Simulation summary

| formula | symmetry | system | theory | result | experiment |
|---|---|---|---|---|---|
| beta-KBiS₂ | - | neutral S-site vacancy (VS), 28-atom cell, chemical potentials of the pure elements | DFT-r2SCAN | E_form 2.46 eV | - |
| monoclinic Pd₃Ni | C2/c | - | EAM (force field) | GH 51.31 GPa; Young's modulus E in the Hill approximation 140.8 GPa; VRH Poisson's ratio 0.372; longitudinal acoustic velocity (polycrystalline average) 4.742 km s⁻¹; isotropic aggregate VS 2.141 km s⁻¹; Debye temperature from elastic constants 298.1 K | - |
| L12 Ag₃In(111) | - | 7.2 Å thick film | DFT-PBEsol | work function φ 4.54 eV | - |
| 4H-ZnS | - | biaxially strained by -1.5% in the (0001) plane | HSE06@PBE | calculated largest energy gap near the Fermi level 3.471 eV; calculated HOMO-LUMO gap 3.471 eV | unstrained ZnS (4H, P63mc): band gap 3.85 eV |
| monoclinic NaSbO₂(110) | C2/c | 9.2 Å thick film | SCAN | electron affinity χ 2.05 eV | - |
| trigonal PdTe₂ | P-3m1 | neutral H interstitial defect (Hᵢ), cell size N_atoms = 27 | DFT-PBEsol | density of states within about 0.4 eV of the Fermi energy 0.440 states/eV per atom | - |
| α-ZrSi | Pnma | (001) surface, 7.9 Å film | SevenNet-0 (machine-learned potential) | surface energy 2.13 J/m^2 | - |
| B2 CoSi(110) | - | 9.7 Å thick film | DFT-PBEsol | work function φ 4.91 eV | CoSi (P213): work function 4.87 eV (polycrystal) |